Computed values

TM gives the point defect O(i)[0] in tetragonal MgYPd5P2 (space group P4/mmm) (36-atom cell, from the pure elements) (remark: doubtful: it includes the strain energy of another functional's geometry) a defect formation energy of -0.60 eV.
DFT-PBEsol predicts that the (110) surface of YZn4Ga2 (space group Cmmm) (3.9 Å film) has an average DOS within approximately ±0.2 eV of the Fermi level of 0.607 states/eV per atom.
r²SCAN+SOC predicts that the point defect Mg(Ag) in tetragonal SrScAg2 (space group P4/mmm) (1 in 16) has an average DOS within approximately ±0.4 eV of the Fermi level of 0.777 states/eV per atom.
DFT-PBEsol gives VFe2SnPb2 (space group Amm2) an atomic volume of 19.0 Å³ per atom.
DFT (r2SCAN) predicts that the point defect Y(Sc) (site 1 of 2) in orthorhombic Sc2S3 (space group Fddd) (1 in 16) has a lattice parameter a of 7.432 angstrom, a length of lattice vector b of 10.45 angstrom, a length of lattice vector c of 22.27 angstrom, an avg. dopant–NN distance (6 neighbors) of 2.690 angstrom and a ΔV/V (per-atom volumes) of 1.277 %.
DFT (r2SCAN) predicts that orthorhombic Cr2C (space group Fddd) has an average DOS within approximately ±0.4 eV of the Fermi level of 0.740 states/eV per atom.
DFT-PBEsol predicts that orthorhombic Li4Sr2AsPH2 (space group Amm2) has a CBM effective mass of 0.75 m_0.
EAM (force field) predicts that NiAu5Cu6 (space group Cmmm) has an isotropic shear modulus μ (Hill approximation) of 31.30 GPa, a Hill Young's modulus EH of 86.36 GPa, a Voigt-Reuss-Hill Poisson ratio ν_VRH of 0.379, an isotropic aggregate VP of 3.380 km/s, an aggregate shear-wave velocity VS of 1.490 km/s and a Debye temperature from elastic constants of 207.8 K.
hybrid DFT (HSE06) gives monoclinic BaAgCrTe3 (space group P21/m) a calculated maximum bandgap in the neighbourhood of the Fermi energy of 0.452 eV, a calculated energy gap between occupied and unoccupied states of 0.452 eV and a maximum atom-resolved spin moment of 3.508 Bohr magnetons.
DFT (r2SCAN) predicts that monoclinic Hf3Ti5Si8 (space group Pm) has a formation energy per atom of -0.81 eV per atom.
DFT-PBEsol gives the point defect Ru(Fe) in tetragonal TiMnFe2Ir2Al2 (space group P-4m2) (1 in 8) an average DOS within approximately ±0.4 eV of the Fermi level of 0.484 states/eV per atom, a spin polarization near the Fermi level of 76.91 %, a net spin magnetic moment per cell of 12.03 Bohr magnetons and a maximum atom-resolved spin moment of 2.764 Bohr magnetons.
DFT (r2SCAN) predicts that the point defect Bi(S) in tetragonal PtRh2S4 (space group I41/amd) (1 in 16) has a substitutional energy of 1.29 eV.
hybrid DFT (HSE06) predicts that the (11-20) surface of TiCuAl (space group P-6m2) (4.2 Å film) has an electron work function of 4.26 eV.
DFT-PBEsol predicts that a (010)-oriented surface of orthorhombic Ga3NP2 (space group Imm2) (10.9 Å film) has a VBM depth below vacuum of 5.20 eV.
hybrid DFT (HSE06) gives CaY2Pd (space group P4/mmm) an average DOS within approximately ±0.4 eV of the Fermi level of 0.738 states/eV per atom.
DFT-PBEsol predicts that the point defect Co(Mg) in hexagonal MgY2N (space group P63/mmc) (1 in 8) has an average DOS within approximately ±0.4 eV of the Fermi level of 0.850 states/eV per atom, a spin polarization near the Fermi level of -4.79 %, a net spin magnetic moment per cell of 0.695 Bohr magnetons and a maximum atom-resolved spin moment of 1.154 Bohr magnetons.
DFT-PBEsol gives the point defect Sb(Al) in cubic Mn2CoAl (space group F-43m) (12.5% Sb) (remark: doubtful) a net spin magnetic moment per cell of 18 Bohr magnetons and a maximum atom-resolved spin moment of 2.535 Bohr magnetons.
hybrid DFT (HSE06) gives the (100) surface of TaNO (space group I41md) (7.8 Å film) a VBM depth below vacuum of 7.10 eV.
PBEsol+DMFT gives the point defect Mo(Mn) in tetragonal MnAu4Ag (space group P4/mmm) (1 in 4) (remark: not the ground state) a largest paramagnetic-state d-shell local moment at long times of 3.982 Bohr magnetons and a largest equal-time local magnetic moment of any d shell of 4.059 Bohr magnetons.
MEAM (force field) gives a (010)-oriented surface of orthorhombic FeNi5 (space group Cmmm) (10.4 Å film) an E_surf of 1.96 J/m².
DFT (LDA) gives the point defect Co(Al) (15-fold site) in triclinic Fe3Al2Si3 (space group P-1) (1 in 8) a net spin magnetic moment per cell of 2.078 Bohr magnetons and a maximum atom-resolved spin moment of 1.235 Bohr magnetons.
DFT (r2SCAN) gives hexagonal Ba3Ca3As2P4 (space group P-62m) a lattice parameter a of 8.073 angstrom and a length of lattice vector c of 6.299 angstrom.
PET-MAD-S 1.6+D3(BJ) (machine-learned potential) predicts that monoclinic Hf2ZrS4Se2 (space group C2) has a formation energy per atom of -1.78 eV per atom.
PET-OMat-S (machine-learned potential) gives monoclinic Fe3CoNi6 (space group P21/m) a lowest zone-centre optic mode frequency (negative when imaginary) of 108.2 cm⁻¹.
HISS predicts that hexagonal MgGd3AlS7 (space group P63) has a calculated maximum bandgap in the neighbourhood of the Fermi energy of 3.796 eV, a calculated energy gap between occupied and unoccupied states of 3.796 eV and a maximum atom-resolved spin moment of 7.017 Bohr magnetons.
DD-r²SCANH gives Au substituting for Mg in Mg2V2O7 (space group C2/c) (1 in 8) a calculated energy gap between occupied and unoccupied states of 3.582 eV, a net spin magnetic moment per cell of 1 Bohr magnetons and a maximum atom-resolved spin moment of 0.572 Bohr magnetons.
HSEsol predicts that tetragonal V2CoRu (space group P4/mmm) has an average DOS within approximately ±0.4 eV of the Fermi level of 0.471 states/eV per atom, a spin polarization near the Fermi level of 66.88 % and a maximum atom-resolved spin moment of 1.771 Bohr magnetons.
DFT (r2SCAN) predicts that the point defect V(Co)[0] in monoclinic Sr2RuCoO6 (space group C2/m) (40-atom cell, from the pure elements) has a defect formation energy of 4.58 eV.
hybrid DFT (HSE06) gives the point defect As(P) (3-fold site) in monoclinic BaP3 (space group C2/m) (1 in 24) a calculated maximum bandgap in the neighbourhood of the Fermi energy of 1.194 eV and a calculated energy gap between occupied and unoccupied states of 1.194 eV.
DFT-PBEsol gives a (010)-oriented surface of orthorhombic Co2Pt2Cu (space group Imm2) (5.4 Å film) an electron work function of 5.13 eV.
optB86b-vdW gives a (001)-oriented surface of tetragonal CrAl2 (space group I41/amd) (17.3 Å film) a net magnetization of 0.85 μB/atom.
DFT-PBEsol predicts that trigonal CsNa5Bi2 (space group P3m1) has a lattice parameter a of 5.450 angstrom, a length of lattice vector c of 11.30 angstrom, a theoretical density of 3.805 g cm⁻³, an average nearest-neighbor distance of 3.249 angstrom and a mean interatomic distance between sodium and its 6 nearest neighbouring atoms of 3.357 angstrom.